formula & space group & system & method & remark & result & expt. \\
\hline
Ca$_{6}$MoWO$_{12}$ & No. 148 & - & PBEsol & doubtful & electron band mass 4.33 m0 & - \\
TiSnSSe$_{3}$ & No. 8 & - & r2SCAN-L & - & N(E) within ~0.2 eV of E$_{F}$ 0.268 states/eV per atom & - \\
Nb$_{2}$WO$_{8}$ & No. 8 & - & PET-OMat-S (machine-learned potential) & - & volume per atom 14.7 Å3/atom & - \\
C$_{10}$H$_{10}$Cl$_{2}$HgN$_{6}$O$_{2}$ & No. 2 & - & HSE06+D3 & - & computed band-gap energy 3.94 eV & - \\
La$_{2}$GeCl$_{2}$ & No. 166 & - & PET-MAD-S 1.6+D3(BJ) (machine-learned potential) & - & volume per atom 29.9 Å3/atom & - \\
Cu$_{7}$AgIn & No. 44 & - & r²SCAN & - & volume per atom 13.2 Å3/atom & - \\
Ag$_{2}$ZnSiTe$_{4}$ & No. 121 & - & r²SCAN & - & orientationally averaged effective hole mass (harmonic average) 0.182 m0 & - \\
L12 Fe$_{3}$Pt & - & +3% uniaxial strain along [110] & PBEsol & - & net spin moment 2.12 Bohr magnetons per atom & unstrained Fe3Pt (Cu3Au (L1_2) type, ordered, Pm-3m): saturation moment per atom = 2.2 μB (extrapolated to 0 K, magnetization) \\
C$_{16}$Co$_{3}$CrNO$_{14}$ & No. 11 & - & rVV10 & - & volume per atom 15.3 Å3/atom & - \\
Pb2CaNAs & P4/mmm & - & r²SCAN & - & volume per atom 23.5 Å3/atom & - \\
4H-GeC & - & -4.5% uniaxial strain along [0001], other dimensions held & evGW@r2SCAN & - & computed band-gap energy 2.72 eV & - \\
K$_{2}$TaBr$_{6}$ & No. 225 & - & LDA & - & N(E) within ~0.2 eV of E$_{F}$ 0.736 states/eV per atom & - \\
Lu$_{2}$SSe$_{2}$ & No. 12 & C2/m order & SevenNet-l3i5 (machine-learned potential) & - & transverse elastic wave velocity in the polycrystal 2.001 km/s; Debye characteristic temperature from elastic data 221.2 K & - \\
BaCo2Ge & P63/mmc & - & HISS & - & net spin moment 0.97 Bohr magnetons per atom & - \\
KLuO2 & P63/mmc & at 10 GPa & PET-OMat-S (machine-learned potential) & - & bulk modulus B 127 GPa & - \\
W$_{3}$GaC$_{2}$ & No. 194 & -2.4% biaxial strain in the (0001) plane & SCAN & - & N(E) within ~0.4 eV of E$_{F}$ 0.621 states/eV per atom & - \\
C$_{8}$H$_{2}$Br$_{4}$O$_{4}$ & No. 12 & - & HSE06+D3(BJ) & - & computed E$_{g}$^dir 4.377 eV & - \\
LuAu2 & Cmmm & on the lattice of UAu2 & AM05+SOC & - & N(E) within ~0.4 eV of E$_{F}$ 0.623 states/eV per atom & - \\
K5AuBi2 & R-3m & - & MACE-MPA-0 (machine-learned potential) & - & C$_{44}$ 2.93 GPa; ν$_{VRH}$ 0.343 & - \\
L12 ScIr3 & Pm-3m & - & PET-OMat-S (machine-learned potential) & - & volume per atom 15.4 Å3/atom & - \\
GaAl3N3Sb & P3m1 & - & rev-vdW-DF2 & - & volume per atom 14.6 Å3/atom & - \\
ReB$_{3}$ & No. 166 & +1.5% biaxial strain in the (0001) plane & PBEsol & - & N(E) within ~0.2 eV of E$_{F}$ 0.349 states/eV per atom; strain-induced change in total energy 6.309 meV atom⁻¹; mean biaxial stress (tension positive) 7.278 GPa & - \\
CS2 & P42/mnm & at 4.5 GPa & DD-r2SCANH & - & computed band-gap energy 3.55 eV & - \\
AgRbSn$_{2}$O$_{3}$ & No. 166 & - & r²SCAN & - & orientationally averaged effective hole mass (harmonic average) 0.249 m0; median of the optical transition energies 4.085 eV & - \\